Compound & System & Functional & Remark & Result \\
\hline
gaseous SbH2Cl & name: chlorodihydridoantimony & ωB97X-D3(BJ) & - & harmonic frequency 1 of 6 (lowest to highest) 380 1/cm; harmonic frequency 2 of 6 (lowest to highest) 637 1/cm; harmonic frequency 3 of 6 (lowest to highest) 662 1/cm; harmonic frequency 4 of 6 (lowest to highest) 868 1/cm; harmonic frequency 5 of 6 (lowest to highest) 2011 1/cm; harmonic frequency 6 of 6 (lowest to highest) 2013 1/cm \\
NH$_2$-terminated α-cristobalite SiO$_2$(101) (4.9 NH$_2$/nm²) & band of the rock of CH3 bonded to N (mixed with the rock of CH3 bonded to C; the higher in wavenumber of 2 such; 2 modes per cell) at the reacting site after the step N-H* + Hf(NEtMe)4 → N-Hf(NEtMe)3* + HNEtMe, 1.6 nm² cell & DFT-PBEsol & such values missed their lab check in r2SCAN+rVV10; one of several forms of this termination; the product may have lower forms & harmonic band position averaged over modes with intensities as weights 1196 1/cm \\